When ZnRh4Mn3 in #47 is calculated with r2SCAN, the volume is 13.7 Å³ per atom.
We ran r2SCAN on CuIrCoTa in #216 and found that its volume is 13.7 Å³ per atom.
We ran r2SCAN on Pt5Hf3 in #123 and found that its volume is 17.4 Å³ per atom.
We ran r2SCAN on CuY2B2 in #65 and found that its volume is 16.1 Å³ per atom.